tetragonal Mn₂Ga in I4/mmm / r²SCAN / net magnetic moment μ: 0.00 μB per atom [measured: Mn2Ga (D022, I4/mmm): saturation moment per atom = 0.47 μB]